Crystal	Symmetry	expt.	Theory	Result
hexagonal CsCdP	P6₃/mmc, no. 194	-	r2SCAN	volume 32.8 Å³/atom
rhombohedral Cu₅AuSi	R3̄m, no. 166	-	r2SCAN	density 9.76 g/cm³; energy above competing phases 170 meV/atom; cohesive energy 3.84 eV/atom; states at Fermi level 0.28 per eV per atom
rhombohedral CeZnPN	R3̄m, no. 166	-	r2SCAN+rVV10	net magnetic moment 0.00 μB/atom
monoclinic KCuI₃	C2/m, no. 12	-	HSE06	calculated band gap 0.66 eV
Mo2NiCuP4	P-3m1	-	r2SCAN	formation energy -0.47 eV/atom
Co2In2Cr7S16	R3m	-	r2SCAN	density 3.99 g/cm³; energy above competing phases 16 meV/atom; cohesive energy 4.09 eV/atom
tetragonal Cs₂MgBr₄	I4/mmm, no. 139	-	HSEsol	volume 35.8 Å³/atom
rhombohedral CsNi₄F₁₂	R3, no. 146	-	r2SCAN+U	volume 14.9 Å³/atom
Li2EuO2	P-3m1	-	PBE	largest atomic moment 6.59 μB; magnetisation 1.39 T; size of the spin polarisation at Fermi level 100 %; lead of parallel spins over the best other order 1 meV per magnetic atom
orthorhombic NaCoPO₄	Aem2, no. 39	-	PBE	formation energy -1.81 eV/atom
CaNb2N4	P2/c	-	r2SCAN+rVV10	volume 13.8 Å³/atom
monoclinic GdS₂	P2₁/c, no. 14	GdS2 (phase not stated): density = 5.98 g/cm³ (x-ray)	r2SCAN+rVV10	density 5.99 g/cm³; energy above competing phases 1 meV/atom; cohesive energy 5.51 eV/atom